First-principles data

DD-PBE0 on HSE06 geometries gives La_Hf-V_O in ordered Hf0.5Zr0.5O2 (Pc) (polar orthorhombic phase, Hf and Zr in alternate (001) planes, charge +2, spin 1/2, on the O site with 2 Hf and 1 Zr at a mean 2.11 Å, about C1 symmetry, nucleus: Zr with 7 O at 2.05 to 2.23 Å, 3.16 Å from the atom with the most spin) (remark: the defect's images may have set the spin's place) a quadrupolar coupling constant of ⁹¹Zr of 16.3 MHz and a Voronoi spin population of the atom of -0.005 electrons.
HSE06 gives N_O-Ti_Zr in monoclinic ZrO2 (P21/c) (charge 0, spin 1/2, on the O site with 3 Zr at a mean 2.09 Å, about C1 symmetry, nucleus: Zr with 6 O at 2.03 to 2.28 Å and 1 N at 2.24 Å, 2.24 Å from the atom with the most spin) (remark: not checked against measurements; this charge is never the stable one) a quadrupolar coupling constant of ⁹¹Zr of -28.2 MHz and an asymmetry parameter η of 0.37.